* strontium chromium oxide (SrCrO2) (P4/mmm, no. 123), transition: Néel: r2SCAN+U fit to orders, mean field mean-field Néel temperature T_N from energy mapping 924 K
* CsCo2O(BO3) (P-62c), transition: Néel: r2SCAN fit to orders mean-field Néel temperature T_N from energy mapping 225 K, Curie–Weiss temperature Θ_CW from exchange parameters fitted to magnetic orderings -233 K, spin-wave bandwidth from exchange constants fitted to magnetic orderings 20 meV, spin-wave velocity (total-energy mapping) 7.9 km s⁻¹
* rock-salt CsF (Fm-3m): HSE06 calculated E_g (direct) 7.49 eV
* PuCoH8 (Fm-3m): r²SCAN V/N 6.5 Å3/atom
* lead magnesium tungstate (Pb2MgWO6) (Cm, no. 8): r2SCAN+rVV10 formation energy -2.11 eV per atom
* lithium strontium vanadium sulfide (LiSrVS4) (I-4, no. 82): PBE magnetization M 0.00 Bohr magnetons per atom
* scandium zirconium antimonide (ScZr2Sb) (P4_2/mmc, no. 131): r²SCAN incompressibility 96 GPa
* gold indium selenide (Au3InSe4) (Ibam, no. 72): HSE06 calculated bandgap energy 1.42 eV